DFT results

1. Si(111), with one H on each top Si atom, etch step (*Si)3SiH + H2O(g) + H2O(g) → (*Si)3Si(OH) + H2(g) + H2O(g) (H2O replacing H, with a second H2O as the proton's relay), 1.15 nm² cell: r2SCAN+rVV10 Si-O distance at the transition state (a bond that the reaction forms) 1.78 Å, O-H distance at the transition state (a bond that the reaction forms) 1.11 Å, H-H distance at the transition state (a bond that the reaction forms) 1.18 Å, O-H distance at the transition state (a bond that the reaction breaks, shorter of two) 1.11 Å, O-H distance at the transition state (a bond that the reaction breaks, longer of two) 1.34 Å, Si-H distance at the transition state (a bond that the reaction breaks) 1.69 Å